Computed values

Formula	Space group	System	Functional	Volume [Å³/atom]
ZnMg₃O₄	Pmmm, #47	at a pressure of 8 GPa	rigid-ion Morse (force field)	9.0
Ge₇Si₃	Imm2, #44	-	DFT (LDA)	21.1
Cs2PdH4	P42/mnm	+3.6% uniaxial strain along [001]	DFT-PBEsol	23.8
AgKO₂	C2/c, #15	-	DFT-PBEsol	19.6